DFT results

PdLiH2F8 (No. 2) was studied in r2SCAN+rVV10, where its conduction-band effective mass equals 9.10 m0.

Within r2SCAN+U, TaTiCrO6 (No. 163) is found to have a conduction-band effective mass of 1.70 m0.

Within r2SCAN+rVV10, GaFeCs2S4 (No. 5) is found to have a conduction-band effective mass of 32.00 m0.

Within DFT-r2SCAN, HoTmO2(CN2) (P3m1) is found to have a conduction-band effective mass of 0.70 m0.

Within r2SCAN+rVV10, CdZnSe2 (P-4m2) is found to have a conduction-band effective mass of 0.12 m0.

Y2Co(SO4)2(TeO3)2 (P-1) was studied in r2SCAN+U, where its conduction-band effective mass equals 12.00 m0.

LaBa2TlSe4 (No. 10) was studied in r2SCAN+rVV10, where its conduction-band effective mass equals 0.53 m0.

NaZnAsO4·2H2O (No. 2) was studied in DFT-r2SCAN, where its conduction-band effective mass equals 0.48 m0.

Within DFT-r2SCAN, CoCa7N6 (No. 60) is found to have a conduction-band effective mass of 5.20 m0.

Bi3CmS6 (No. 11) was studied in r2SCAN+rVV10, where its conduction-band effective mass equals 0.75 m0.

Within r2SCAN+U+rVV10, NiTlNaCl6 (No. 163) is found to have a conduction-band effective mass of 1.40 m0.

Within DFT-r2SCAN, Th2N2S (No. 164) is found to have a conduction-band effective mass of 0.74 m0.

C4H14Br2N2O (C2/c) was studied in r2SCAN+rVV10, where its conduction-band effective mass equals 0.75 m0.

ZrCe2Na3Se6 (No. 12) was studied in r2SCAN+rVV10, where its conduction-band effective mass equals 0.78 m0.

RbGeVI6 (No. 149) was studied in r2SCAN+U+rVV10, where its conduction-band effective mass equals 10.00 m0.

Sr2CN2I2 (No. 12) was studied in r2SCAN+rVV10, where its conduction-band effective mass equals 0.51 m0.